Q: What does ωB97M-V//PBE0-D3(BJ) give for the gas-phase reaction Fe(CO)4(PF3) → Fe(CO)3(PF3) + CO (remark: this method missed its lab check; unsure, as CCSD(T) disagrees)?
A: The Gibbs energy change on reaction at 700 K and 1 bar is 11 kJ mol⁻¹.

Task: estimate the ωB97M-V//PBE0-D3(BJ) result for the gas-phase reaction InCl3(py) → InCl3 + pyridine (py: pyridine) (remark: this method missed its lab check).
Answer: Gibbs energy change on reaction at 700 K and 1 bar 21 kJ mol⁻¹

Q: What does ωB97M-V//PBE0-D3(BJ) give for the gas-phase reaction W(CO)5(PF3) → W(CO)5 + PF3 (remark: this method missed its lab check)?
A: The Gibbs energy change on reaction at 700 K and 1 bar is 58 kJ mol⁻¹.